Calculated properties

BiSc2O2 (space group I4/mmm), (001) surface
functional: r²SCAN
remark: on (001), next to Bi and Sc
barrier to splitting adsorbed H2 in r2SCAN: 0.69 eV
barrier to splitting gaseous H2 in r2SCAN: 0.59 eV
transition-state energy for splitting H2 in r2SCAN: 0.59 eV